First-principles data

formula; space group; system; theory; linear-response Curie–Weiss temperature ΘCW [K]; magnon bandwidth from linear-response theory [meV]; linear-response spin-wave stiffness constant [meV Å²]
hexagonal Ni3Mn; P63/mmc, #194; transition: Curie; PBE linear response; 566; 110; 223
rhombohedral MnCsBr4; R-3, #148; transition: Curie; r²SCAN linear response; 398; 103; 247